orthorhombic K2TaNbO6 (space group Imm2, No. 44) / DFT (PBEsol) / lowest optical-branch frequency at the BZ center (negative for an imaginary mode) -29.90 cm⁻¹ / relative permittivity εr (electronic contribution, averaged over directions) 5.588 / directionally averaged long-wavelength refractive index 2.364 [lab value: KTa0.5Nb0.5O3 (alloy): refractive index 2.275 (film, at 488 nm)]